DFT results

## Ca-Si co-doped wurtzite Al0.67Sc0.33N with 4.17% Ca and 4.17% Si on the cation sites, stress-free, one quasi-random Al28Sc16Si2Ca2N48 cell
DFT-PBEsol results
static dielectric constant perpendicular to c at fixed strain: 10.28
static dielectric constant along c at fixed strain: 13.80

## Ga-La co-doped wurtzite AlN with 4.17% Ga and 4.17% La on the cation sites, stress-free, one quasi-random Al44Ga2La2N48 cell
DFT (LDA) results
static dielectric constant perpendicular to c at fixed strain: 9.02
static dielectric constant along c at fixed strain: 10.66

## wurtzite AlN with Mg on 12.5% of the cation sites and Ti on 12.5% of the cation sites, stress-free, one quasi-random Al36Mg6Ti6N48 cell
r²SCAN+rVV10 results
static dielectric constant perpendicular to c at fixed strain: 8.96
static dielectric constant along c at fixed strain: 11.41

## silicon-doped wurtzite AlN (6.25% of the cation sites) with 2.08% compensating cation vacancies, (0001) film at -1% biaxial strain, one quasi-random Al44Si3N48 cell
DFT-PBEsol results
remark: not checked against measurements
static dielectric constant perpendicular to c at fixed strain: 8.30
static dielectric constant along c at fixed strain: 9.79

## wurtzite AlN with Ca on 16.7% of the cation sites and Si on 16.7% of the cation sites, stress-free, one quasi-random Al32Ca8Si8N48 cell
DFT (LDA) results
static dielectric constant perpendicular to c at fixed strain: 9.48
static dielectric constant along c at fixed strain: 11.08

## Ca-Zr co-doped wurtzite GaN with 16.7% Ca and 16.7% Zr on the cation sites, stress-free, one quasi-random Ga32Ca8Zr8N48 cell
DFT-HSE06 results
remark: not checked against measurements
static dielectric constant perpendicular to c at fixed strain: 11.13
static dielectric constant along c at fixed strain: 14.45

## wurtzite-type GaN with Sc substituting 25% of the cations in c-axis-oriented columns, stress-free, Ga36Sc12N48 cell
DFT-PBEsol results
remark: not checked against measurements
static dielectric constant perpendicular to c at fixed strain: 11.02
static dielectric constant along c at fixed strain: 12.83

## AlN (wurtzite, overall cation-site occupancy: Mg 12.5%, Zr 12.5%, dopants only in every other basal plane), stress-free, Al36Mg6Zr6N48 cell
r²SCAN+rVV10 results
static dielectric constant perpendicular to c at fixed strain: 9.17
static dielectric constant along c at fixed strain: 10.90

## wurtzite-type AlN with gadolinium substituted on 8.33% of the cation sites, (0001) film at -1% biaxial strain, one quasi-random Al44Gd4N48 cell
DFT-PBEsol results
remark: not checked against measurements
static dielectric constant perpendicular to c at fixed strain: 8.96
static dielectric constant along c at fixed strain: 10.73

## Li-Al co-doped wurtzite ZnO with 25% Li and 25% Al on the cation sites, stress-free, one quasi-random Zn24Li12Al12O48 cell
DFT (LDA) results
remark: not checked against measurements
static dielectric constant perpendicular to c at fixed strain: 8.51
static dielectric constant along c at fixed strain: 8.99

## wurtzite-type GaN with lutetium substituted on 16.7% of the cation sites, (0001) film at -3% biaxial strain, one quasi-random Ga40Lu8N48 cell
DFT-PBEsol results
remark: not checked against measurements
static dielectric constant perpendicular to c at fixed strain: 10.10
static dielectric constant along c at fixed strain: 11.53

## wurtzite-type Al0.75Sc0.25N with lanthanum substituted on 12.5% of the cation sites, stress-free, one quasi-random Al30Sc12La6N48 cell
r²SCAN+rVV10 results
static dielectric constant perpendicular to c at fixed strain: 11.79
static dielectric constant along c at fixed strain: 15.63